1. Sr₃CaS₄ in P4/mmm, No. 123, at 300 K: r2SCAN+rVV10 lattice thermal conductivity within one 100 nm grain (a) 6.0 W/(m K), lattice thermal conductivity within one 100 nm grain (b) 6.0 W/(m K), lattice thermal conductivity within one 100 nm grain (c) 3.7 W/(m K)
2. hafnium titanate in P1, No. 1, at 600 K: r2SCAN lattice thermal conductivity within one 100 nm grain (a) 2.2 W/(m K), lattice thermal conductivity within one 100 nm grain (b) 1.6 W/(m K), lattice thermal conductivity within one 100 nm grain (c) 2.2 W/(m K)